Crystal & System & Theory & Remark & (1+/1-) CTL above the VBM [eV] \\
\hline
N-doped amorphous In-Zn-O (one N_O, In:Zn = 5:1) & O site originally coordinated by three In atoms at 2.09, 2.10 and 2.16 Å & HSE06 hybrid DFT & a learned potential made the glass; not checked against measurements, and a related check on crystals missed; one site in one model; may include the glass's own relaxation & 1.74 \\